Calculated properties

Formula; Space group; Method; Result
FeReO5; No. 15; r²SCAN+U+rVV10; calculated min. direct gap 1.81 eV
pyrochlore-type Sr2Bi2O7; -; HSE06; calculated band-gap energy 0.0 eV
Li5MgNbN4; No. 59; r2SCAN; "mass per unit volume 3.02 g/cm³; decomposition energy (negative if stable) -9 meV/atom; cohesive energy 4.16 eV/atom"
MnB3; C2/m; r2SCAN; enthalpy of formation -0.2 eV/atom
Si4O7S2; No. 5; r2SCAN; enthalpy of formation -2.5 eV/atom
Mg2SnGeN4; No. 31; r²SCAN+rVV10; total magnetic moment per atom 0.0 μ_B/atom
WRe5Ga6Si6; No. 35; r2SCAN; V/N 14 Å3/atom
Cd6Zn(SH)S6Cl; No. 31; G0W0 from r²SCAN; calculated G₀W₀ gap 2.73 eV
TiWN2; No. 44; r2SCAN; "rigidity modulus 262 GPa; Young's modulus E 631 GPa"
TiGeSe; No. 129; r²SCAN+rVV10; total magnetic moment per atom 0.0 μ_B/atom
wolframite-type MgMoO4; P2/c; r2SCAN; "mass per unit volume 4.69 g/cm³; decomposition energy (negative if stable) 6 meV/atom; cohesive energy 5.60 eV/atom"
GdZr6MoO16; No. 97; r2SCAN; "spontaneous magnetization 0.00 T; magnetic energy difference ΔE = E_other − EFM (lowest-energy other order) -1 meV per magnetic atom"
SbTe2; No. 156; r²SCAN+D4; total magnetic moment per atom 0.0 μ_B/atom
Cd15SnTe16; I-43m; r²SCAN+rVV10; calculated band-gap energy 0.7 eV
Na4Hf3Be8; R-3m; r²SCAN+rVV10; enthalpy of formation 0.0 eV/atom
LaTiGe3 (10-10) surface; No. 194; r2SCAN; surface energy 1.1 J m⁻²